Simulation summary

TiWC2 (P-6m2) was studied in DFT (PBEsol) (remark: doubtful: it includes the strain energy of another functional's geometry), where its formation energy equals -0.36 eV/atom.

In3AlP2Bi2 (R3m) was studied in DFT (PBEsol), where its formation energy equals 0.01 eV/atom.

Within DFT (PBE), NiCo5W2Ti2 (P4/mmm) is found to have a formation energy of -0.07 eV/atom.

RePdSe2Te2 (Pm) was studied in r2SCAN+rVV10, where its formation energy equals -0.11 eV/atom.

Sn2Au3Pd3 (Pmm2) was studied in DFT (PBEsol), where its formation energy equals -0.29 eV/atom.

NbHfSe4 (P2/m) was studied in PBE+D3(BJ), where its formation energy equals -1.05 eV/atom.

Within DFT (PBEsol), TiSnPb2O6 (Pmm2) is found to have a formation energy of -1.94 eV/atom.

BaPbTi2O6 (Pmm2) was studied in MACE-MPA-0 (machine-learned potential), where its formation energy equals -2.85 eV/atom.

Cd2Sb2Te5 (P-3m1) was studied in rev-vdW-DF2 (remark: doubtful: it includes the strain energy of another functional's geometry), where its formation energy equals -0.20 eV/atom.

TiCuTlN2 (P-4m2) was studied in PET-OMat-S (machine-learned potential), where its formation energy equals -0.32 eV/atom.

Within DFT (PBE), GaCu2ScO4 (P2/m) is found to have a formation energy of -1.82 eV/atom.

CdAu2Eu2 (P4/mbm) was studied in PBE+U, where its formation energy equals -0.68 eV/atom.